DFT results

r2SCAN run on HoCoSi (#62) (remark: 4f moments left out) finished: maximum magnetic moment on an individual atom = 0.99 μ_B, magnetic polarization J = 0.00 T, magnitude of the spin polarization at the Fermi level = 0.00 %, energy gain of the FM state over the most stable alternative spin configuration = -29 meV per magnetic atom
PBEsol run on rock-salt scandium(II) oxide finished: shear modulus of elasticity = 110 GPa, modulus of elasticity in tension = 278 GPa
r2SCAN+U+rVV10 run on Cu₃O₂(O₂) (#2), (01-1) face (remark: may be polar) finished: γ_surf = 1.11 J m-2
HSEsol run on KLaMgTeO₆ (#82) finished: computed smallest direct gap = 4.86 eV, computed band-gap energy (incl. SOC) = 4.86 eV, crystal density = 5.85 g/cm^3, decomposition energy ΔE_d (compound minus competing phases) = 0 meV/atom
HSE06 run on SrCa2WO6 (R3) finished: computed energy gap = 4.99 eV
r2SCAN run on BaPtAl₃ (#107), (001) face finished: γ_surf = 0.99 J m-2
HSE06 run on LiZn₂AlS₄ (#31) finished: E_form = -1.20 eV/atom
r2SCAN run on Ba₃Mo₂O₆N₂ (#166) finished: E_form = -2.36 eV/atom
DD-r2SCANH with spin-orbit coupling run on orthorhombic zinc tantalate finished: DD-r²SCANH direct–fundamental gap difference E_g,dir − E_g = 0.10 eV
r2SCAN+U run on nickel(II) metavanadate (#10) (remark: the magnetic order is undecided) finished: maximum magnetic moment on an individual atom = 1.68 μ_B, magnetic polarization J = 0.21 T, energy gain of the FM state over the most stable alternative spin configuration = 0.0 meV per magnetic atom
r2SCAN run on Pt₁₄CuGe (#10) finished: bulk modulus K = 255 GPa
HSE06 (on a learned potential's structures, which DFT didn't relax again where its forces were small, with any size correction from that potential's own relaxations, and in HSE06's lattice) run on CdB2O4 (Pccn) finished: HSE06-calculated migration energy E_m of Cu_i along the easiest route = 0.27 eV
r2SCAN run on Nb₂Rh₁₀PSe (#123), ISPIN = 1 finished: average volume per atom = 14.7 Å³/atom
r2SCAN run on Pd7B4 (C2/c) finished: crystal density = 9.60 g/cm^3, decomposition energy ΔE_d (compound minus competing phases) = 44 meV/atom, cohesive energy (E_coh) = 5.07 eV/atom, Fermi-level density of states = 0.19 per eV per atom
r2SCAN+rVV10 run on SbSe2 (Cmc21) finished: net magnetization = 0.00 μB per atom
r2SCAN run on La3Si2O (C2/c) finished: crystal density = 5.35 g/cm^3, decomposition energy ΔE_d (compound minus competing phases) = 84 meV/atom, cohesive energy (E_coh) = 5.50 eV/atom, Fermi-level density of states = 0.55 per eV per atom